Compound	System	Functional	Remark	Result
interface of Al(001) on GaAs(001), ending in As	-	HSE06	an idealized interface; the same calculation in r2SCAN failed its lab check on Si and Ge	n-type Schottky barrier height 0.69 eV; hole barrier height 0.66 eV
interface between lithium(110) and lanthanum scandate (001)	-	r2SCAN+rVV10 with HSE06 band edges	-	φ_Bn 1.29 eV
film of cubic ytterbium(110) on tetragonal zinc germanium phosphide (110)	-	r2SCAN+rVV10 with HSE06 band edges	this method failed a lab check: a barrier's change between two metals on one substrate	φ_Bn 0.76 eV; φ_Bp 1.11 eV
cadmium telluride (001)/molybdenum mononitride interface	-	r2SCAN with HSE06 band edges	this method failed a lab check: a barrier's change between two contacts on one III–V crystal; this method failed a lab check: a barrier's change between two nitrides or other such compounds on Si or Ge	φ_Bn 0.48 eV; φ_Bp 0.76 eV
3C-SiC(001)/rhodium monoarsenide interface	-	r2SCAN with HSE06 band edges	this method failed its lab check	φ_Bn 0.73 eV; φ_Bp 1.49 eV
film of orthorhombic ZrPtGe(001) on cubic germanium(111)	-	r2SCAN+rVV10 with HSE06 band edges	this method failed a lab check: a barrier's change between two metals on one substrate	φ_Bn 0.31 eV; φ_Bp 0.36 eV
3C-SiC(001)/ScSn2 interface	-	r2SCAN with HSE06 band edges	this method failed its lab check	φ_Bn 0.39 eV; φ_Bp 1.83 eV
indium phosphide (110)/ditantalum boride interface	-	r2SCAN with HSE06 band edges	this method failed its lab check	φ_Bn 0.25 eV; φ_Bp 1.09 eV
substitutional Pt on the Ti site at the Ti5Si3(0001)/Si(111) interface	1.95×10¹⁴ cm⁻²	HSE06	another sort of site lies lower; a lone dopant may differ; an idealized interface; the same calculation in r2SCAN failed its lab check	n-type Schottky barrier height 0.62 eV; hole barrier height 0.54 eV
film of cubic calcium(111) on monoclinic zinc metavanadate (201)	-	r2SCAN+rVV10 with HSE06 band edges	this method failed a lab check: a barrier's change between two metals on one substrate	φ_Bn 0.40 eV; φ_Bp 3.19 eV
film of cubic ScPd3(110) on hexagonal CaIn2P2(10-10)	-	r2SCAN+rVV10 with HSE06 band edges	this method failed a lab check: a barrier's change between two metals on one substrate	φ_Bn 1.28 eV; φ_Bp -0.14 eV
film of A15 Nb3Te(100) on orthorhombic antimony selenide (100)	-	r2SCAN+rVV10 with HSE06 band edges	this method failed a lab check: a barrier's change between two metals on one substrate	φ_Bn 0.34 eV; φ_Bp 1.00 eV